Formula & Space group & Case & Theory & Result & experimental value \\
\hline
Sc$_{6}$Rh$_{8}$Ir$_{8}$Ge$_{7}$ & Fm-3m & - & r2SCAN & density 11.60 g/cm³; energy above competing phases 86 meV/atom; cohesive energy 5.98 eV/atom; states at Fermi level 0.49 per eV per atom & - \\
NiAl$_{2}$O$_{5}$ & P-1 & - & r2SCAN+U & density 4.47 g/cm³; energy above competing phases 76 meV/atom & - \\
W$_{3}$S$_{7}$ & P2 & - & r2SCAN+rVV10 & density 6.41 g/cm³; energy above competing phases 24 meV/atom; cohesive energy 5.47 eV/atom & - \\
CrNb$_{6}$O$_{7}$ & R-3 & - & r2SCAN & density 7.03 g/cm³; energy above competing phases 45 meV/atom; cohesive energy 6.57 eV/atom; states at Fermi level 0.33 per eV per atom & - \\
LiBO$_{2}$ (lithium metaborate) & I-42d & - & r2SCAN & density 2.90 g/cm³; energy above competing phases -25 meV/atom; cohesive energy 5.92 eV/atom & LiBO2 (phase not stated): density 2.18 g/cm³ (298 K, monoclinic) \\
Bi$_{2}$SnTe$_{5}$ & C2/m & - & r2SCAN+rVV10 & density 7.19 g/cm³; energy above competing phases 15 meV/atom; cohesive energy 2.86 eV/atom; states at Fermi level 0.20 per eV per atom & - \\
BeSn$_{2}$N$_{2}$ & P6$_{3}$/mmc & - & r2SCAN+rVV10 & density 5.06 g/cm³; energy above competing phases 341 meV/atom; cohesive energy 4.17 eV/atom & - \\
BaSc$_{2}$Sn$_{3}$ & P-3m1 & - & r2SCAN & density 5.36 g/cm³; energy above competing phases 160 meV/atom; cohesive energy 3.90 eV/atom; states at Fermi level 0.52 per eV per atom & - \\
SrGe$_{4}$ & P-3m1 & - & r2SCAN+rVV10 & density 5.21 g/cm³; energy above competing phases 22 meV/atom; cohesive energy 3.97 eV/atom; states at Fermi level 0.06 per eV per atom & - \\
Ba$_{3}$MgTe$_{4}$ & Pnma & - & r2SCAN & density 4.76 g/cm³; energy above competing phases 75 meV/atom; cohesive energy 3.89 eV/atom & - \\
Co$_{4}$Si$_{3}$ & Pnma & - & r2SCAN & density 7.27 g/cm³; energy above competing phases 41 meV/atom; cohesive energy 5.07 eV/atom; states at Fermi level 0.27 per eV per atom & - \\
Cu2ReCl6 & P-3 & - & r2SCAN+rVV10 & density 4.54 g/cm³; energy above competing phases 34 meV/atom; cohesive energy 3.47 eV/atom & - \\
ZnFeAl$_{2}$Te$_{6}$ & P2 & - & r2SCAN+rVV10 & density 5.39 g/cm³; energy above competing phases 68 meV/atom; cohesive energy 3.26 eV/atom; states at Fermi level 0.18 per eV per atom & - \\
Cu$_{2}$Zn$_{3}$O$_{4}$ & P-3m1 & - & r2SCAN & density 7.18 g/cm³; energy above competing phases 164 meV/atom; cohesive energy 3.72 eV/atom; states at Fermi level 0.33 per eV per atom & - \\
Cr$_{2}$SnBi$_{4}$ & P-3m1 & - & r2SCAN+rVV10 & density 8.77 g/cm³; energy above competing phases 69 meV/atom; cohesive energy 2.95 eV/atom; states at Fermi level 0.26 per eV per atom & - \\
HfTi4As3 & Pnma & - & r2SCAN & density 7.47 g/cm³; energy above competing phases 38 meV/atom; cohesive energy 5.19 eV/atom; states at Fermi level 0.71 per eV per atom & - \\
ScZn$_{2}$Ga & Cm & - & r2SCAN & density 6.07 g/cm³; energy above competing phases 21 meV/atom; cohesive energy 2.91 eV/atom; states at Fermi level 0.19 per eV per atom & - \\
ZnH$_{2}$ (zinc dihydride) & I-42d & - & r2SCAN & density 3.12 g/cm³; cohesive energy 1.98 eV/atom & - \\
Nb$_{4}$Si & P4bm & spin-unpolarized & r2SCAN & density 7.75 g/cm³; cohesive energy 6.36 eV/atom; states at Fermi level 0.636 per eV per atom & Nb4Si (phase not stated): density 8.01 g/cm³ (pycnometric) \\
La$_{2}$GaP$_{3}$ & Pnma & spin-unpolarized & r2SCAN+rVV10 & density 5.25 g/cm³; cohesive energy 5.03 eV/atom; states at Fermi level 0.026 per eV per atom & - \\
ScNiSi & P-62m & - & r2SCAN & density 4.99 g/cm³; cohesive energy 5.29 eV/atom; states at Fermi level 0.472 per eV per atom & - \\
Ca$_{2}$Ga$_{2}$TaN$_{5}$ & P1 & spin-unpolarized & r2SCAN & density 6.41 g/cm³; cohesive energy 5.21 eV/atom & - \\
Co$_{2}$GaB & P-3m1 & - & r2SCAN & density 7.84 g/cm³; energy above competing phases 223 meV/atom; cohesive energy 4.64 eV/atom; states at Fermi level 0.46 per eV per atom & - \\
Th$_{5}$Pt$_{4}$Cd & Pbam & - & r2SCAN & density 13.62 g/cm³; cohesive energy 6.36 eV/atom; states at Fermi level 0.743 per eV per atom & - \\
Ni$_{3}$Pd$_{5}$Te & C2/m & - & r2SCAN & density 10.55 g/cm³; cohesive energy 4.16 eV/atom; states at Fermi level 0.732 per eV per atom & - \\
ZrSn$_{2}$Se$_{6}$ & P3m1 & - & r2SCAN+rVV10 & density 5.64 g/cm³; energy above competing phases 2 meV/atom; cohesive energy 4.05 eV/atom & - \\
Ba$_{3}$HfSe$_{5}$ & P4/mbm & - & r2SCAN & density 5.56 g/cm³; energy above competing phases 48 meV/atom; cohesive energy 4.89 eV/atom & - \\
Mg$_{2}$Ta$_{8}$V$_{3}$Be$_{36}$C$_{30}$ & P4/mmm & - & PBEsol & density 6.14 g/cm³; energy above competing phases 44 meV/atom; states at Fermi level 0.12 per eV per atom & - \\
Nb$_{3}$WC$_{4}$ & Pmmn & - & PBEsol & density 9.86 g/cm³; energy above competing phases 75 meV/atom; states at Fermi level 0.35 per eV per atom & - \\
AuSn$_{5}$Ge & P3m1 & - & r2SCAN & density 6.89 g/cm³; energy above competing phases 38 meV/atom; cohesive energy 3.37 eV/atom; states at Fermi level 0.19 per eV per atom & - \\
FeOCl (ferric oxychloride) & Pca2$_{1}$ & - & r2SCAN+U+rVV10 & density 2.96 g/cm³ & FeOCl (Pmmn): density 3.606 g/cm³ (single crystal, X-ray density) \\
MnScMoO$_{4}$ & Imma & - & r2SCAN+U & density 4.97 g/cm³ & - \\